First-principles data

HSE06 ΔSCF on r2SCAN geometries gives the O atom (of those within 4 Å) whose 1s level changes most at an O vacancy holding one H (charge -1; with two electrons trapped on metals) in non-crystalline InGaZnO4 (remark: not checked against measurements; a learned potential made the glass; without the cell's charged background, about 0.2 eV higher per unit of positive charge; some sites may ionize in a larger cell; some sites aren't minima in HSE06; some sites include a lasting rearrangement of the glass; most sites are probably less stable than at charge +1) a core-level O 1s binding-energy shift (relative to its element's mean in the defect-free film, mean over the 5 sites where it's bonded to 2 In, 1 Ga and 1 Zn) of 0.26 eV, a core-level O 1s binding-energy shift (relative to its element's mean in the defect-free film, mean over the 3 sites where it's bonded to 1 In, 1 Ga and 1 Zn) of -0.57 eV and a core-level O 1s binding-energy shift (relative to its element's mean in the defect-free film, mean over the 5 sites where it's bonded to 1 In and 3 Zn) of -0.87 eV.